Computed values

| Crystal | System | Functional | Remark | Result |
|---|---|---|---|---|
| substitutional fluorine impurity (F_O) in amorphous In-Ga-Zn-O of composition In:Ga:Zn = 3:1:1 | oxygen position formerly bound to one zinc (1.92 Å) and two indium atoms (2.06, 2.08 Å) | HSE06 (relaxed in HSE06) | a learned potential made the glass; not checked against measurements; one site in one model; the ion has left its site, so it's more like an interstitial near a neutral vacancy | transition level (+/-) below Ec -0.48 eV |
| O-site vacancy in an amorphous InGaZnO₄ model cooled at 270 K/ps | realization no. 4 of the 168-atom cell | HISS | a learned potential made the glass; not checked against measurements | +2/0 transition level depth below the conduction band edge, from the global-minimum site of each charge state -0.16 eV |
| substitutional chlorine impurity (Cl_O) in amorphous In-Ga-Zn-O of composition In:Ga:Zn = 2:2:1 | O site originally coordinated by Ga (1.93 Å), two In (2.09 and 2.15 Å) and Zn (2.15 Å) | DD-PBE0 | a learned potential made the glass; not checked against measurements; one site in one model; includes a lasting rearrangement of the glass | transition level (+/-) below Ec -0.01 eV |
| peroxide state of self-trapped holes (charge +2) in amorphous In-Zn oxide with cation ratio In:Zn = 1:2 | on atoms within a few Å of an O site at the top of the valence band, originally bonded to Zn at 1.89 Å, Zn at 2.00 Å, In at 2.17 Å, In at 2.51 Å | HISS | a learned potential made the glass; not checked against measurements, and a related check on crystals missed; a single hole may be bound too weakly; one site in one model; includes a lasting rearrangement of the glass | double donor level (2+/+) below Ec 1.62 eV; double donor level (2+/+) above Ev 1.31 eV |
| O interstitial in amorphous In-Ga-Zn-O (In:Ga:Zn = 3:1:2) | site hosting a peroxo group at defect charge 0, one O having Ga and Zn neighbors at 1.92 and 1.98 Å respectively, its partner two Ga at 2.02 and 2.09 Å | HISS | a learned potential made the glass; not checked against measurements, and a related check on crystals missed; one site in one model | transition level (0/2-) below Ec 0.94 eV; transition level (0/2-) above Ev 2.11 eV |
| N on O's site in amorphous In-Ga-Zn oxide (In:Ga:Zn = 2:1:1) | at an O site originally bonded to Ga at 1.87 Å, In at 2.05 Å, In at 2.14 Å | HSE06 hybrid DFT | a learned potential made the glass; not checked against measurements, and a related check on crystals missed; a single hole may be bound too weakly; one site in one model | donor level (+/0) below Ec 1.31 eV; acceptor level (0/-) below Ec 0.37 eV; donor level (+/0) above Ev 0.81 eV; acceptor level (0/-) above Ev 1.75 eV |
| N on O's site in amorphous In-Ga oxide (In:Ga = 2:1) | at an O site originally bonded to Ga at 1.87 Å, Ga at 1.92 Å, In at 2.24 Å | HISS | a learned potential made the glass; not checked against measurements, and a related check on crystals missed; a single hole may be bound too weakly; one site in one model; may include the glass's own relaxation | donor level (+/0) below Ec 0.20 eV; acceptor level (0/-) below Ec 1.24 eV; donor level (+/0) above Ev 3.20 eV; acceptor level (0/-) above Ev 2.16 eV |
| substitutional chlorine impurity (Cl_O) in amorphous In-Ga-Zn-O of composition In:Ga:Zn = 3:2:1 | O site with Ga–O = 1.97 Å and In–O = 2.12, 2.19, 2.22 Å before defect formation | HSE06 hybrid DFT | a learned potential made the glass; not checked against measurements; one site in one model | transition level (+/-) below Ec -1.16 eV |
| peroxide state of self-trapped holes (charge +2) in amorphous In-Ga oxide with cation ratio In:Ga = 1:1 | within a few Å of a VBM O site, initial bond lengths: O–Ga 1.91 Å, O–In 2.04 and 2.13 Å | DD-PBE0 | a learned potential made the glass; not checked against measurements, and a related check on crystals missed; one site in one model | transition level (2+/0) below Ec 2.35 eV; transition level (2+/0) above Ev 1.42 eV |
| substitutional fluorine impurity (F_O) in amorphous In-Ga-Zn-O of composition In:Ga:Zn = 1:1:2 | average of 4 substituted O sites with 2 Ga and 1 Zn neighbors | HSE06 hybrid DFT | a learned potential made the glass; not checked against measurements; some of its traps are shallow in r2SCAN, and may ionise in a larger cell | transition level (+/-) below Ec -0.66 eV |
| substitutional nitrogen impurity (N_O) in amorphous In-Ga-Zn-O of composition In:Ga:Zn = 2:3:1 | O site coordinated by one Ga (1.91 Å), two Zn (1.95, 1.98 Å) and one In (2.20 Å) in the pristine host | HSE06 hybrid DFT | a learned potential made the glass; not checked against measurements, and a related check on crystals missed; a single hole may be bound too weakly; one site in one model | acceptor level (0/-) below Ec 1.47 eV; acceptor level (0/-) above Ev 1.27 eV |
| oxygen interstitial (O_i) in amorphous In-Zn oxide with In:Zn = 2:1 | mean across sites | DD-PBE0 | a learned potential made the glass; not checked against measurements, and a related check on crystals missed | transition level (0/2-) below Ec 0.84 eV; transition level (0/2-) above Ev 1.73 eV |